First-principles data

r2SCAN+rVV10 with HSE06 band edges predicts that hexagonal TaS2 (0001) on an α-SnWO4 (010) substrate (remark: this method failed a lab check: a barrier's change between two metals on one substrate) has an n-type Schottky barrier of 1.37 eV and a p-type Schottky barrier of 0.411 eV. r2SCAN+rVV10 gives Fd-3m C(111) on P3121 B2O3(10-11), fit 2 a shortest nearest-neighbor distance across the interface of 1.41 angstrom. r2SCAN+rVV10 predicts that a fcc Pt (111)/orthorhombic LiB3O5 (100) junction (remark: this method failed a lab check: work of separation) has an interfacial work of separation of 0.589 J/m². r2SCAN+rVV10 with HSE06 band edges predicts that Pm-3m RbCaF3(100) on P42/mnm MgH2(100) has a valence band offset (RbCaF3 relative to MgH2) of -3.55 eV and a conduction band offset (RbCaF3 relative to MgH2) of 0.290 eV. r2SCAN+rVV10 with HSE06 band edges gives monolayer WSi2N4 on NiTe2 (remark: this method failed a lab check: a barrier's change between two contacts, against spectra) an n-type Schottky barrier of 1.58 eV and a p-type Schottky barrier of 1.11 eV. r2SCAN+rVV10 with HSE06 band edges predicts that Pbcn Rh2O3(100) on I4/mmm Ba4As2O(001) has a valence band offset (Rh2O3 relative to Ba4As2O) of -0.863 eV and a conduction band offset (Rh2O3 relative to Ba4As2O) of 0.568 eV. r2SCAN+rVV10 with HSE06 band edges gives an orthorhombic OsAs2 (010)/cubic GaP (110) junction a valence band offset (OsAs2 relative to GaP) of -0.301 eV and a conduction band offset (OsAs2 relative to GaP) of -1.26 eV. r2SCAN+rVV10 predicts that an InSe (0001) (P-6m2)/cubic Si (110) junction, lattice match 3 has an interfacial work of separation of 0.661 J/m², a shortest nearest-neighbor distance across the interface of 2.27 angstrom and an interface dipole of 0.540 eV. r2SCAN+rVV10 with HSE06 band edges predicts that P-3m1 SrMg2Bi2(10-11) on Fm-3m PbTe(100) has a valence band offset (SrMg2Bi2 relative to PbTe) of 1.07 eV and a conduction band offset (SrMg2Bi2 relative to PbTe) of 1.25 eV. r2SCAN+rVV10 gives a fcc Ag (111)/cubic Cu3TaS4 (110) junction (remark: this method failed a lab check: work of separation) an interfacial work of separation of 0.930 J/m². r2SCAN+rVV10 gives Cd (0001) on a ZnF2 (100) substrate a film–substrate separation of 2.71 angstrom. r2SCAN+rVV10 with HSE06 band edges gives a SiO2 (100) (P4_12_12)/rhombohedral BaTiO3 (11-20) junction, lattice match 2 a valence band offset (SiO2 relative to BaTiO3) of -1.33 eV and a conduction band offset (SiO2 relative to BaTiO3) of 2.56 eV. r2SCAN+rVV10 predicts that Fm-3m Pt(110) on Fddd Ag2SO4(111), fit 4 (remark: this method failed a lab check: work of separation) has an interfacial work of separation of 1.56 J/m². r2SCAN+rVV10 predicts that WSi2N4/W0.5Mo0.5Se2 bilayer has an E_bind of 19.2 meV Å⁻², an interfacial distance of 3.38 angstrom and an interface dipole of -0.146 eV. r2SCAN with HSE06 band edges gives the AlGaSb2 (110)–Yb interface (remark: this method failed a lab check: a barrier's change between two contacts on one III–V crystal; this method failed a lab check: a barrier's change between two nitrides or other such compounds on Si or Ge) an n-type Schottky barrier of 0.332 eV and a p-type Schottky barrier of 0.516 eV. r2SCAN+rVV10 gives a cubic CdSe (110)/rhombohedral TlSbTe2 (10-14) junction an interfacial work of separation of 0.507 J/m², a shortest nearest-neighbor distance across the interface of 2.91 angstrom and an interface dipole of 0.577 eV. r2SCAN+rVV10 with HSE06 band edges predicts that a cubic Si (100)/tetragonal AlInP2 (112) [zincblende (110)] junction, lattice match 4 has a valence band offset (Si relative to AlInP2) of 0.449 eV and a conduction band offset (Si relative to AlInP2) of -0.622 eV. r2SCAN gives La3BiO6 in R-3 a ΔH_f of -3.05 eV per atom. r2SCAN+rVV10 gives In (101) on a Zr-ended SrZrO3 (010) substrate a film–substrate separation of 2.58 angstrom. r2SCAN gives the Ga2AsP (110)–Ni2Si interface an energy per unit interface area of 1.45 J/m². HSE06 predicts that SrP3 in C2/m, #12 has a smallest vertical energy difference, up to 5 eV, between the electron band and the next band near the conduction band edge in HSE06 of 0.48 eV. r2SCAN gives the a-ZrO2–Bi3Hf interface (remark: a learned potential made the glass) a work function of the separated electrode of 3.82 eV and an unrelaxed interfacial separation energy per unit area of 1.16 J/m². r2SCAN predicts that the a-ZrO2–SrTa interface (remark: a learned potential made the glass; this method failed a lab check: effective work function on HfO₂) has an EWF of 3.61 eV. r2SCAN+rVV10 gives a cubic ZnS (110)/orthorhombic YAlO3 (001) junction an interfacial work of separation of 1.43 J/m², a shortest nearest-neighbor distance across the interface of 2.01 angstrom and an interface dipole of 0.888 eV. HSE06 with r2SCAN's spin-orbit shift predicts that WS2 on BiClTe has a theoretical band gap of BiClTe of 1.54 eV and a theoretical band gap of WS2 of 2.04 eV. r2SCAN+rVV10 predicts that bilayer ZnSeO3(H2O) (remark: this method failed a lab check: normal stiffness) has a k_n of 57.5 GPa/nm. r2SCAN+rVV10 with HSE06 band edges gives Pm-3m HoHg(100) on I41/a CaWO4(001) (remark: this method failed a lab check: a barrier's change between two metals on one substrate; 4f levels left out) an n-type Schottky barrier of 0.872 eV and a p-type Schottky barrier of 4.71 eV. r2SCAN with HSE06 band edges predicts that the InAlP2 (001)–CoSi2 interface (remark: this method failed a lab check: a barrier's change between two contacts on one III–V crystal; this method failed a lab check: a barrier's change between two nitrides or other such compounds on Si or Ge) has an n-type Schottky barrier of 1.19 eV and a p-type Schottky barrier of 1.04 eV. r2SCAN+rVV10 gives a cubic LaS (100)/tetragonal AgLaOS (102) junction (remark: this method failed a lab check: work of separation) an interfacial work of separation of 1.20 J/m². r2SCAN+rVV10 with HSE06 band edges gives cubic Sc3InN (100) on a monoclinic As2Te3 (201) substrate (remark: this method failed a lab check: a barrier's change between two metals on one substrate) an n-type Schottky barrier of 0.373 eV and a p-type Schottky barrier of 0.292 eV. r2SCAN+rVV10 predicts that a tetragonal Mo5Si3 (100)/cubic TaN (100) junction has an interfacial work of separation of 3.32 J/m², a shortest nearest-neighbor distance across the interface of 2.21 angstrom and a V_CPD of 1.24 eV. HSE06 with spin–orbit coupling gives a Hg0.3125Zn0.125Mg0.5625S/Zn0.9375Hg0.0625Se heterostructure, coherently strained to (001)-oriented GaAs a conduction band offset (Zn0.9375Hg0.0625Se relative to Hg0.3125Zn0.125Mg0.5625S) of 0.325 eV, a valence band offset (Hg0.3125Zn0.125Mg0.5625S relative to Zn0.9375Hg0.0625Se) of -0.789 eV, a theoretical band gap of Hg0.3125Zn0.125Mg0.5625S of 2.54 eV and a theoretical band gap of Zn0.9375Hg0.0625Se of 2.07 eV.